Computed values

DFT (LDA) predicts that Ge:Hf$_{0.5}$Zr$_{0.5}$O$_{2}$, tetragonal P42/nmc, 6.25% cation-site substitution with 1.56% O-site vacancies that are not charge-compensated (fully relaxed Hf$_{15}$Zr$_{15}$Ge$_{2}$O$_{63}$ supercell, one special quasi-random structure) (remark: not checked against measurements) has a one third of the trace of the optical dielectric tensor of 5.42. B3LYP-D4/C-PCM predicts that the first transition state in the aqueous cleavage of the Si-N bond of Si(CH3)(NH2)2-NHSiH3 (a cluster model of SiCN) by water (helped by H3PO4) (3 further explicit waters, etchant at 1 mol/L, associative path; at this point: Si-O forms) has a d(Si–N) for the bond to the leaving group of 1.733 Å, a magnitude of the unstable-mode frequency of 75 1/cm, an incipient Si–O bond length of 2.734 Å and an angle between the forming bond and the leaving-group bond of 73 °. RPA@PBEsol//r2SCAN+rVV10 gives SiH$_{4}$ on pristine rutile-type SnO$_{2}$(110) (undissociated, 0.78 molecules/nm²) (remark: not checked against measurements; depends on the slab's thickness; at best metastable, as a reacted form is lower in r2SCAN+rVV10) an adsorption energy, defined as E(adsorbate/surface) − E(surface) − E(free adsorbate) of -0.46 eV. harmonic transition-state theory on rev-vdW-DF2 gives SiH$_{2}$I$_{2}$(a) → SiH$_{2}$I(a) + I(a) on Si-terminated t-MoSi$_{2}$(112) predosed to a coverage of 12.1 O atoms/nm² (slab cell with a surface area of 1.24 nm²) (remark: this method missed its lab check on clean surfaces' barriers; the layer has a lower arrangement that the search missed; the barrier may be too high, as the path starts above the reactants' lowest state; the surface itself rearranges; the layer rearranges into a higher form than its reference, and a lower one may exist; may include a further rebuilding of the surface) a decadic logarithm of the reactive sticking coefficient at 300 °C in the absence of blocking by the layer of -29.4. harmonic transition-state theory on optB88-vdW//rev-vdW-DF2 gives OSiO* dissociation to SiO* + O* at the (211) surface of rhodium (remark: the same calculation in rev-vdW-DF2 missed its lab check on barriers) a log10(k$_{f}$/s⁻¹) at 200 °C of -2.0, a log10(k$_{f}$/s⁻¹) at 300 °C of 0.7, a log10(k$_{f}$/s⁻¹) at 400 °C of 2.6 and a 300 °C reverse rate constant per site at unit coverages, log10(k/s⁻¹) of 3.0. RPBE predicts that pseudomorphic Nb on bare TaC(100) (remark: the same calculation in r2SCAN+rVV10 missed its lab check on wetting) has a wetting energy per atom for monolayer 1 (relative to unstrained bulk metal, negative if wetting is favorable) of 0.53 eV, a formation energy of the first monolayer per unit area, from the bulk metal and the bare substrate of 0.85 J/m² and an E$_{b}$ per atom at 1 ML vs. free atoms (positive = bound) of 5.86 eV. r2SCAN+rVV10 predicts that the reaction Si-O + NH3 → Si-NH2 + H-O of one molecule with one Si-O bond in glassy Si$_{2}$N$_{2}$O (scission of a representative 1.64 Å bond, with 1 O and 3 N around the attacked silicon and 2 Si subtending 114° at the leaving oxygen) (remark: not checked against measurements; a learned potential made the glass; other bonds change too) has an energy of the molecular precursor state relative to the gas-phase molecule plus the empty glass of 0.35 eV. rev-vdW-DF2 predicts that the band of the wag of GeH2 bonded to Ge and Si (one mode per cell) at the reacting site after the step Ge2H6(g) → Ge2H5* + H* (at neighbouring atoms of two dimers in one row (bare Si and bare Si)) on (2×1) reconstruction of clean Si(001) (2.4 nm² per periodic cell) (remark: not checked against measurements; the product may have lower forms) has an infrared intensity I$_{⊥}$ (per cell, field perpendicular to the surface plane) of 36 km/mol. BEEF-vdW on rescaled rev-vdW-DF2 geometries predicts that Cl in place of one Ni atom in the top plane of the ferromagnetic Ni(111) surface (Cl displaced from the lattice site after relaxation) (remark: the same calculation in rev-vdW-DF2 missed its lab check on pure metals; metastable, as the impurity lies lower away from the site) has a formation energy of substitutional Cl on the Ni site, with μ_Cl from gas-phase HCl − ½ H$_{2}$ and μ_Ni from ferromagnetic bulk Ni of -0.33 eV and a segregation energy relative to the equivalent site 4.0 Å below the surface (negative if this site is favored) of -3.47 eV. rev-vdW-DF2 gives CHOH* dissociation to HCO* + H* at the (10$\bar{1}$5) surface of ruthenium (remark: not checked against measurements) a ΔE$_{rxn}$ (species adsorbed separately) of -0.85 eV. DFT-r2SCAN predicts that the metal atom (of those within 4 Å) whose 1s level changes most at interstitial H (charge +1) in amorphous multicomponent oxide with In, Ga and Zn cations in a mole ratio of 3:1:1 (remark: such values missed their lab check, which had only other elements; a learned potential made the glass; some sites include a lasting rearrangement of the glass) has a ¹¹⁵In C_Q magnitude (mean of 11 In sites) of 236 MHz, a smallest ¹¹⁵In NMR quadrupolar coupling magnitude C_Q among 11 sites where the atom in question is indium of 151 MHz, a ¹¹⁵In C_Q magnitude (max. of 11 In sites) of 314 MHz, a standard deviation (1σ) of the magnitude of the ¹¹⁵In quadrupolar coupling constant C_Q over 11 In sites of 64 MHz, an unsigned ¹¹⁵In QCC (C_Q), avg. of the 4 sites with In–O CN of 5 of 240 MHz and an unsigned ¹¹⁵In QCC (C_Q), avg. of the 6 sites with In–O CN of 6 of 224 MHz. scalar-relativistic Hartree-Fock gives the Kr–Re pair (neutral atoms, isolated) (zero of energy at infinitely separated atoms, lowest electronic state obtained) (remark: not checked against measurements) an interaction energy at a separation of 0.8 Å of 572.4 eV, an interaction energy at a separation of 0.9 Å of 359.3 eV and an interaction energy at a separation of 1 Å of 230.7 eV. DFT-PBEsol gives polar orthorhombic (Pca21) ZrO2 with Ge on 6.25% of the cation sites, with the dopants filling adjacent cation planes in turn, normal to the polar phase's c axis (stress-free, Zr30Ge2O64 cell, single domain, axis 1 the long one and 3 along the polarization as counted from fluorite) (remark: not checked against measurements) a piezoelectric stress coefficient e$_{33}$ of -1.64 C/m², a piezoelectric stress coefficient e$_{31}$ of -2.07 C/m², a piezoelectric stress coefficient e$_{32}$ of -2.16 C/m², a piezoelectric stress coefficient e$_{15}$ of -0.52 C/m² and a piezoelectric stress coefficient e$_{24}$ of 0.98 C/m². r2SCAN+rVV10//rev-vdW-DF2 predicts that the reaction Ti(N(CH3)2)2(Cp)* → Ti(N(CH3)2)(Cp)* + N(CH3)2* on Si-terminated C54-TiSi2(111) (remark: the same calculation in rev-vdW-DF2 missed its lab check) has a forward barrier E$_{a}$,fwd, referenced to the adsorbed reactant of 0.37 eV. PBEsol (partly with r2SCAN force constants) + T-matrix and Boltzmann transport predicts that C on B's site in zinc-blende BP [F-43m] (neutral, 1 unpaired electron, 1e20 defects/cm³, 300 K, relaxation-time approximation) (remark: the same calculation in r2SCAN missed its lab check; leaves out scattering by the defect's spin or reorientation; from a small supercell, whose images affect the defect strongly; sensitive to a small gap between the defect's levels) has a ν at 50% cumulative κ$_{L}$ of 5.1 THz and a phonon mean-free-path threshold below which 50% of heat conduction occurs of 670 nm. HSE06 ΔSCF on r2SCAN geometries gives the nearest metal to an H on metal at an O vacancy holding one H (charge -1; with two electrons trapped on metals) in amorphous multicomponent oxide with In, Ga and Zn cations in a mole ratio of 4:1:1 (remark: not checked against measurements; a learned potential made the glass; without the cell's charged background, about 0.2 eV higher per unit of positive charge; most sites may ionize in a larger cell; some sites include a lasting rearrangement of the glass; most sites are probably less stable than at charge +1) an average In 3d chemical shift at 4 indium sites from the mean indium binding energy in the defect-free film of 0.01 eV, a lowest shift in In 3d core-electron binding energy (ΔCEBE) among 4 indium sites, measured from the indium mean in the defect-free film of -0.25 eV and a highest In 3d core-level shift among 4 In sites, relative to the mean In 3d binding energy of the defect-free film of 0.23 eV. HSE06 on r2SCAN geometries gives β-phase Ga$_{2}$O$_{3}$ (C2/m) at a doping level of 1.6×10²¹ cm⁻³ (Ti substituting for 4.17% of the Ga atoms) (neutral dopants periodically arranged on C$_{s}$ sites with 6-fold oxygen coordination, undoped lattice constants from r2SCAN, SOC omitted) (remark: not checked against measurements; other states lie between the host-like edges) a theoretical E$_{g}$ between filled and empty bands (doped supercell, sampled k-points) of 1.211 eV. DFT-PBEsol predicts that a substitutional Y atom in fcc platinum (remark: this method missed its lab check) has an isotropic elastic dipole (positive for lattice expansion) of 12.6 eV. r2SCAN on r2SCAN+rVV10 geometries predicts that the reaction Si-H + HF → Si-F + H2 of one molecule with one Si-H bond in hydrogenated amorphous silicon-carbon alloy (a-SiC:H) with 42 at.% H (model composition Si$_{40}$C$_{44}$H$_{60}$) (one typical 1.49 Å Si–H bond, bonded neighbours: 2 H and 2 C for the target Si, 1 Si for the outgoing H) (remark: barely checked against measurements; the glass is a bond-switching model; probably about 0.2 eV too low, to judge by coupled cluster on molecules) has a relative TS energy ΔE$_{TS}$ (w.r.t. the gas-phase reactant and guest-free glass) of 1.43 eV and an energy barrier relative to the most stable pre-reaction complex at the bond of 1.70 eV. scalar-relativistic r2SCAN gives the Zr–Cd pair (neutral atoms, isolated) (classical trajectories on the repulsive branch of the lowest potential curve found, Zr impinging on stationary Cd, laboratory impact energy) (remark: not checked against measurements) a S$_{n}$ at 181 eV of 453 eV Å², a S$_{n}$ at 543 eV of 854 eV Å², a S$_{n}$ at 1812 eV of 1620 eV Å² and a S$_{n}$ at 5435 eV of 2600 eV Å². HSE06-D3(BJ)//r2SCAN+rVV10 with a ωB97M-V cluster correction predicts that the etch step (*Ge)3Ge(OH) + HF(g) → (*Ge)2GeF(OH) + *GeH (HF breaking the Ge-Ge back bond) on Ge(111) with a single hydrogen atom chemisorbed on each first-layer germanium atom (A$_{cell}$ = 1.25 nm²) (remark: r2SCAN+rVV10 missed its lab check on barriers) has a ΔE‡ relative to the adsorbed reactants of 2.38 eV and an E$_{a}$,rev of 1.52 eV. rev-vdW-DF2 predicts that the reaction iPr-dad* → 2 CH3CH(CH3)NCH* on Al/Co-terminated CoAl(110) (iPr-dad: 1,4-diisopropyl-1,4-diazabutadiene) (remark: not checked against measurements) has a ΔE$_{rxn}$ (species adsorbed separately) of -0.56 eV. HSE06 on r2SCAN geometries gives heavily tellurium-doped 3C-SiC (F-43m, doping concentration 3.0×10²¹ cm⁻³, 6.25% Si-site substitution) (periodic charge-neutral doping, pristine r2SCAN lattice constants, SOC not included) (remark: not checked against measurements) a number of conduction electrons per impurity atom of 2 and a theoretical bandgap of the undoped material of 2.223 eV. LAK gives Y$_{3}$ReB$_{7}$ [Cmcm, no. 63] (relaxed using the r2SCAN functional, a the shortest axis and b the longest) a Sharvin conductance per unit area through the (001) plane of 0.169 ×10¹⁵ S/m², a Sharvin conductance per unit area through the (100) plane of 0.257 ×10¹⁵ S/m², a Sharvin conductance per unit area through the (010) plane of 0.169 ×10¹⁵ S/m², a Sharvin conductance per unit area through the (110) plane of 0.254 ×10¹⁵ S/m², a Sharvin conductance per unit area through the (101) plane of 0.250 ×10¹⁵ S/m² and a Sharvin conductance per unit area through the (011) plane of 0.170 ×10¹⁵ S/m².